Simulation summary

At the r2SCAN level, RbSc3S4 (No. 194) shows a shear modulus of 40 GPa and a Young's modulus of 101 GPa.
At the r2SCAN+rVV10 level, Hg8Zn3NiSe12 (No. 1) shows an E_form of -0.37 eV/atom.
At the r2SCAN level, Ag2HgGeTeSe3 (Cm) shows a shear modulus of 14 GPa and a Young's modulus of 37 GPa.
At the r2SCAN level, the (11-20) face of CdGaSbTe (No. 160) shows a surface energy of 0.36 J m-2.
At the r2SCAN+rVV10 level, the (10-1) face of ScHf3S6 (No. 12) shows a WF of 3.94 eV.
According to r2SCAN, SrNi4P3 (No. 123) has a shear modulus of 43 GPa and a Young's modulus of 114 GPa.
At the G₀W₀@r2SCAN (with r2SCAN's spin-orbit coupling added) level, Zn2SnGeP4 (I-4) shows a theoretical G0W0+SOC direct band gap of 2.05 eV and a theoretical G0W0+SOC direct–fundamental gap difference of 0.12 eV.
At the r2SCAN level, the (001) face of Hf3Te (No. 129) shows a WF of 4.04 eV.
At the r2SCAN level, LaCuW2O8 (P-1) shows a shear modulus of 38 GPa and a Young's modulus of 101 GPa.
At the r2SCAN level, Ag4Bi2O5 (No. 52) shows a net magnetization of 0.00 μB/atom.
According to r2SCAN+rVV10, Nb2Cr2C3 (No. 12) has a shear modulus of 155 GPa and a Young's modulus of 380 GPa.
At the RPBE level, the (110) surface of TaAs (I41md) shows an adsorption energy of CO calculated with the RPBE functional of -1.462 eV.
At the HSE06 level, ullmannite-type IrSbS shows a theoretical smallest direct gap of 2.33 eV, a crystallographic density Dx of 10.45 g cm⁻³ and a ΔE vs. competing phases of -120 meV per atom. In experiments on it, the density is 10.45 g/cm³ (pyrite type, 298 K, ordered, X-ray density).
According to PBEsol, Pt2Ga3 (No. 164) has a crystallographic density Dx of 12.24 g cm⁻³, a ΔE vs. competing phases of 5 meV per atom and a DOS(EF) of 0.22 per eV per atom.
At the r2SCAN level, the (01-12) face of Sc5SbTe4 (No. 166) (remark: on (01−12), with the saddle 0.11 eV below the gas) shows an energy barrier for dissociating gaseous H2 on the surface (r²SCAN) of 0 eV.
At the r2SCAN level, Cs8Hg7RuH8F48 (P1) shows a theoretical energy gap of 0.07 eV.
According to r2SCAN+rVV10, the (30-1) face of Mg2Ge2As3P (No. 5) has a surface energy of 0.83 J m-2.
At the r2SCAN level, Pr2Rh5Sn4 (No. 69) (remark: 4f moments left out) shows a net magnetization of 0.00 μB/atom.
At the r2SCAN+rVV10 level, Ra11Bi10 (No. 71) shows a crystallographic density Dx of 8.12 g cm⁻³, a ΔE vs. competing phases of -1 meV per atom, a cohesive energy Ec of 3.11 eV/atom and a DOS(EF) of 0.06 per eV per atom.
According to r2SCAN, La3Ir2 (No. 148) has a bulk modulus K of 68 GPa.
At the r2SCAN level, Ti3C2 (No. 164) shows a net magnetization of 0.00 μB/atom.
At the r2SCAN level, BaCuZn2 (No. 63) shows a theoretical energy gap of 0.00 eV.
At the the study of adsorption in HSE06+D4 (starting from r2SCAN+rVV10's structures) level, the (001) face of YSbSe3 (No. 11) shows an E_ads(H) from HSE06+D4 of 1.26 eV.
At the r2SCAN+rVV10 level, Cd11Zn4IrTe16 (No. 121) shows a bulk modulus K of 46 GPa.
At the RPBE level, the (110) face of Heusler ScAu2In shows an energy of hydrogen adsorption with the revised Perdew–Burke–Ernzerhof (RPBE) functional of 0.20 eV, an adsorption energy of CO calculated with the RPBE functional of -0.67 eV and a difference in adsorption energy (H minus CO) calculated with the RPBE functional of 0.87 eV.
According to r2SCAN+rVV10, the (201) face of Cd2Si2SbP3 (No. 5) has a surface energy of 0.82 J m-2.
According to r2SCAN, Sc10Ga3Sb3 (Amm2) has a net magnetization of 0.00 μB/atom.
According to G₀W₀@r2SCAN, SrSnGeO5 (No. 15) has a theoretical Eg (G0W0) of 5.26 eV.
At the r2SCANh level, Zn11BeW12O48 (C2) shows a theoretical energy gap of 4.24 eV.
According to the study of adsorption in the RPA (on RPBE's orbitals and structures), the (111) surface of L12 Pt3In (Pm-3m) has a RPA energy of CO bound to a single surface atom minus that at its lowest-energy other site of 0.05 eV and a RPA site energy difference for adsorbed H (atop minus most favorable other site) of 0.21 eV.
At the r2SCAN+rVV10 level, BaHf(PO4)2 (C2/m) shows a crystallographic density Dx of 4.80 g cm⁻³, a ΔE vs. competing phases of -13 meV per atom and a cohesive energy Ec of 6.37 eV/atom.
At the r2SCAN level, the (0001) face of FeCo3Ni3 (No. 176) shows a surface energy of 2.27 J m-2.